Computed values

A sheet of TaMoSe4 (-2% uniaxial strain in its plane, at right angles to a shortest lattice vector) was studied in PBEsol, where its workfunction equals 5.46 eV.
A sheet of VOBr (-0.75% biaxial strain in its plane) was studied in PBEsol, where its workfunction equals 4.89 eV.
An ultrathin sheet of molybdenum rhenium selenide MoReSe4 (uniaxial strain ε_yy = -1.6%, y in-plane and ⊥ shortest lattice vector) was studied in LDA, where its workfunction equals 4.54 eV.
Within LDA, an ultrathin sheet of iron bismuth selenide FeBi2Se4 is found to have a workfunction of 5.12 eV.
Within PBEsol, an ultrathin sheet of niobium molybdenum sulfide NbMoS4 is found to have a workfunction of 6.07 eV.
An ultrathin sheet of CaSnSe2Te was studied in rev-vdW-DF2 (remark: doubtful), where its workfunction equals 5.63 eV.
A sheet of Sn2GeTe6 was studied in LDA, where its workfunction equals 5.28 eV.
Within PBEsol, an ultrathin sheet of zirconium ditelluride (ε = +1% along the shortest lattice translation, zero transverse strain) is found to have a workfunction of 4.96 eV.
An ultrathin sheet of SnSTe was studied in HSE06 (remark: doubtful: this k-mesh is coarse for a metal), where its workfunction equals 5.12 eV.
An ultrathin sheet of Hf4SeS3Te4 (-1% equibiaxial in-plane strain) was studied in PBEsol (remark: doubtful), where its workfunction equals 4.79 eV.
A sheet of TiOCl (+2.4% biaxial strain in its plane) was studied in PBE, where its workfunction equals 5.15 eV.
An ultrathin sheet of lanthanum tritelluride was studied in PBE+D3, where its workfunction equals 5.28 eV.